Computed values

A sheet of ScInSe3 was studied in DFT (LDA), where its WF equals 6.3 eV.
hafnium diselenide (HfSe2) [P6_3/mmc, No. 194] was studied in SCAN (remark: doubtful: it includes the strain energy of another functional's geometry), where its relative energy (octahedral 1T polymorph taken as zero) equals 192.4 meV/atom.
Co2PdNi2 [R-3m, No. 166] (+1% biaxial strain in the (0001) plane) was studied in EAM (force field), where its volume per atom equals 12 Å3/atom.
Sr2InVO6 [P4/mmm, No. 123] was studied in PET-OMAD-S (machine-learned potential) (remark: without LO-TO splitting), where its highest optical phonon frequency at Γ equals 819 cm^-1.
Within revTPSS, Na2NbSbO6 [R-3, No. 148] (R-3 order with 0% unlike pairs) (remark: doubtful: it includes the strain energy of another functional's geometry) is found to have a ΔE vs. R3 order of -40.45 meV/atom.
Within DFT-r2SCAN, zirconium titanate (ZrTiO4) [P4/mmm, No. 123] is found to have a formation enthalpy of -3.3 eV atom⁻¹. In the lab, ZrTiO4 (Pbcn) shows a formation enthalpy of -2024.1 kJ/mol, or -3.4964 eV/atom (298 K).
CuIn5Se8 [F-43m, No. 216] was studied in DFT-r2SCAN, where its lowest optical phonon frequency at Γ (imaginary shown as negative) equals 39.43 cm^-1.
Within revPBE, LaMnAu2 [P4/mmm, No. 123] is found to have a net magnetization of 1.0 Bohr magnetons per atom.
Within rev-vdW-DF2, W2Mo2SeTe7 [P3m1] (-1% biaxial strain in the (0001) plane) is found to have an electron effective mass m* of 0.54 m_e.
Within PET-OMAD-S (machine-learned potential), SiC [Amm2] (+2% biaxial strain in the (001) plane) is found to have a lowest optical phonon frequency at Γ (imaginary shown as negative) of 176.0 cm^-1.
Within DFT-PBE, Ni6InAs [P4/mmm] (-1% biaxial strain in the (001) plane) is found to have a volume per atom of 12 Å3/atom.
BaCaPb2O6 [P4/mmm] was studied in DFT-r2SCAN (remark: doubtful: it includes the strain energy of another functional's geometry), where its formation enthalpy equals -1.8 eV atom⁻¹.
TaSiC2 [P3m1, No. 156] was studied in PET-MAD-S 1.6 (machine-learned potential), where its volume per atom equals 12 Å3/atom.
Zr2N2O [I4/mmm, No. 139] was studied in DFT-PBE, where its Debye characteristic temperature from elastic data equals 392.8 K.
δ′-NbN [P63/mmc] (at 15 GPa) was studied in DFT-PBE, where its relative volume change equals -4.231 %.
Li2VNbO6 [R-3] was studied in DFT-PBE, where its volume per atom equals 10 Å3/atom.